Simulation summary

formula, space group, case, theory, remark, result, measured
Mo2C, P-31m, -, r2SCAN, -, density 9.07 g/cm³; energy above competing phases 19 meV/atom; cohesive energy 6.41 eV/atom; states at Fermi level 0.64 per eV per atom, "Mo2C (hexagonal close-packed L'3, P63/mmc): density = 9.04 g/cm³ (single crystal, 293 K, experimental); Mo2C (β, hexagonal, P63/mmc): cohesive energy = 7.18 eV per atom (atomization energy from thermochemical data at 298 K)"
tetragonal Ni₂B, "I4/mcm, no. 140", O in an interstitial position, r2SCAN, -, binding energy of one added O atom -1.37 eV; volume that one added O atom takes up 12.2 Å³; change of the cell's net moment with one O atom added 0.00 μB, -
trigonal Ti₂V₄O₉ (01-11), "P-3c1, no. 165", -, r2SCAN, -, surface energy 1.66 J/m², -
monoclinic InZr₂S₄, "P2/m, no. 10", -, r2SCAN, -, density 3.92 g/cm³; energy above competing phases 21 meV/atom; cohesive energy 5.17 eV/atom; states at Fermi level 0.36 per eV per atom, -
tetragonal Th₂Pd, "I4/mcm, no. 140", -, r2SCAN, -, energy of formation -0.51 eV per atom, -
orthorhombic Ba₃Ag₄Cd₄, "Immm, no. 71", neutral vacant Ba site, r2SCAN, -, change of the net moment by a vacancy 0.00 μB, -
tetragonal PrMg₆Si₂, "P4/mmm, no. 123", -, r2SCAN, -, shear modulus 35 GPa; Young's modulus 87 GPa, -
NbIrTe4, P2/m, (10-2) surface, r2SCAN+rVV10, perhaps lowered by a distortion, surface energy 0.18 J/m², -
tetragonal In₂GeSe, "I-42d, no. 122", Sb at the Ge position, a hydrogen-like model (on r2SCAN's band mass), a hydrogen-like estimate, "defect's donor level by HSE06, below the conduction-band bottom 0.00 eV; defect's deepest level by HSE06, from the nearer band edge 0.00 eV", -
monoclinic La₂₄MgTi₇O₄₈, "Cm, no. 8", -, HSE06, -, energy of formation -3.41 eV per atom, -
LuCoIn4Sn, P4/mmm, -, r2SCAN+rVV10, -, density 8.92 g/cm³; energy above competing phases 34 meV/atom; cohesive energy 3.60 eV/atom; states at Fermi level 0.49 per eV per atom, -
orthorhombic Pr₂NBr₂Cl, "Ibam, no. 72", -, r2SCAN+rVV10, 4f moments left out, net moment 0.00 μB per atom, -
tetragonal Y(CO₃)₂, "I-42d, no. 122", -, r2SCAN, -, density 3.34 g/cm³; energy above competing phases 128 meV/atom; cohesive energy 6.04 eV/atom; states at Fermi level 0.67 per eV per atom, -
monoclinic SiS₄O₁₄, "P2₁/c, no. 14", -, r2SCAN, -, volume 16.6 Å³ per atom, -
NiO, Fm-3m, -, r2SCAN+rVV10, -, energy of formation -1.21 eV per atom, formation enthalpy = -240 kJ/mol (rock salt)
monoclinic Th₅C₄F, "C2/m, no. 12", -, r2SCAN, -, calculated band gap 0.00 eV, -